Calculated properties

Compound	Space group	Case	Theory	Remark	Result
FeAlF₆	#163	neutral point defect Al_Fe, 48 atoms per supercell	DFT (LDA)	-	M_tot per cell 25 Bohr magnetons; highest spin moment of any atom 4.304 Bohr magnetons
V₃GaO₈	#8	point defect Ti_V (site 1 of 3), 16.7% Ti doping	MS-B86bl	-	M_tot per cell 3.001 Bohr magnetons; highest spin moment of any atom 0.988 Bohr magnetons
beta-Ge3N4	P63/m	Mg substituting for Ge, 1 in 12	DFT-PBEsol	doubtful: the moment doesn't fit the electron count, so bands are partly filled on this k-mesh	M_tot per cell 1.835 Bohr magnetons; highest spin moment of any atom 0.345 Bohr magnetons
orthorhombic CuGeO₃	-	point defect Se_Ge, 25% Se doping	DFT (r2SCAN)	not the ground state	M_tot per cell 4 Bohr magnetons; highest spin moment of any atom 0.720 Bohr magnetons
Na₃InP₂O₈	#12	point defect Sn_P, 1 out of 8	DFT-PBEsol	-	M_tot per cell 1 Bohr magnetons; highest spin moment of any atom 0.531 Bohr magnetons
Mg₂TiO₄	#91	point defect W_Ti, 1 out of 4	r2SCAN-L	-	M_tot per cell 2 Bohr magnetons; highest spin moment of any atom 1.215 Bohr magnetons
K₂Li₂ThS₄	#12	point defect Ca_K, 1 out of 8	DFT (r2SCAN)	doubtful: the moment doesn't fit the electron count, so bands are partly filled on this k-mesh	M_tot per cell 0.556 Bohr magnetons; highest spin moment of any atom 0.097 Bohr magnetons
Y₃MoO₆	#148	point defect Ti_Y, 8.33% Ti doping	LDA+U	-	M_tot per cell 13 Bohr magnetons; highest spin moment of any atom 2.316 Bohr magnetons
In2Ga4PAs5	Cm	neutral As vacancy (site 2 of 5), 36-atom cell	DFT (LDA)	doubtful	M_tot per cell 0.000 Bohr magnetons; highest spin moment of any atom 0.000 Bohr magnetons
Cu3Au-type Pd₃Sn	-	point defect Au_Sn, 12.5% Au doping	hybrid DFT (HSE06)	doubtful	M_tot per cell 0.500 Bohr magnetons; highest spin moment of any atom 0.047 Bohr magnetons
BaH₄O₂I₂	#15	point defect Te_I, 1 out of 8	r2SCAN+rVV10	-	M_tot per cell 1 Bohr magnetons; highest spin moment of any atom 0.437 Bohr magnetons
MgVO3	Cmcm	Sb substituting for Mg, 1 in 6	WC	-	M_tot per cell 7 Bohr magnetons; highest spin moment of any atom 1.762 Bohr magnetons
natrochalcite-type NaH₃Co₂Mo₂O₁₀	-	point defect Cu_Co, 1 out of 4	optPBE-vdW	doubtful: the cells may be in different spin or electronic states, so their differences needn't come from the stated change	M_tot per cell 8 Bohr magnetons
Zn₄SeTe₃	#215	point defect Sb_Zn, 1 out of 16	HSE12	-	M_tot per cell 1 Bohr magnetons; highest spin moment of any atom 0.419 Bohr magnetons
Mg₃Cd₃Se₄Te₂	#156	point defect Bi_Te (next to 4 Cd), 1 out of 8	DFT-PBEsol	doubtful: the moment doesn't fit the electron count, so bands are partly filled on this k-mesh	M_tot per cell 0.556 Bohr magnetons; highest spin moment of any atom 0.147 Bohr magnetons
stannite Cu₂CdSnTe₄	-	point defect Ni_Cu, 1 out of 8	hybrid DFT (HSE06)	doubtful	M_tot per cell 1 Bohr magnetons
Ca2ZrO4	Pbam	H substituting for O (5-fold site), 1 in 16	BEEF-vdW	-	M_tot per cell 0.996 Bohr magnetons; highest spin moment of any atom 0.289 Bohr magnetons
thortveitite-type In₂Si₂O₇	-	point defect C_O (site 3 of 3), 1 out of 28	DFT (r2SCAN)	-	M_tot per cell 2 Bohr magnetons; highest spin moment of any atom 0.957 Bohr magnetons
BaTa₂O₆	#123	neutral point defect V_O (6-fold site), 36 atoms per supercell	DFT (r2SCAN)	doubtful: the moment doesn't fit the electron count, so bands are partly filled on this k-mesh	M_tot per cell 1.511 Bohr magnetons; highest spin moment of any atom 0.054 Bohr magnetons
Ga₄PAsSb₂	#25	neutral point defect Ga_P, 32 atoms per supercell	DFT-PBEsol	doubtful	M_tot per cell 0.295 Bohr magnetons; highest spin moment of any atom 0.035 Bohr magnetons
Ca₂SnO₄	#55	point defect Au_Sn, 1 out of 4	DFT (r2SCAN)	-	M_tot per cell 1 Bohr magnetons; highest spin moment of any atom 0.332 Bohr magnetons
wurtzite-derived Mg₂PN₃	-	point defect Au_P, 1 out of 6	DFT (r2SCAN)	-	M_tot per cell 2 Bohr magnetons; highest spin moment of any atom 0.457 Bohr magnetons
FeIr₄ZnGa₂	#123	point defect Ge_Ga (site 1 of 2), 1 out of 8	DFT-PBEsol	-	M_tot per cell 17.2 Bohr magnetons; highest spin moment of any atom 3.180 Bohr magnetons
c-Si	-	point defect Re_Si, 1 out of 32	TPSS	-	M_tot per cell 1 Bohr magnetons; highest spin moment of any atom 0.637 Bohr magnetons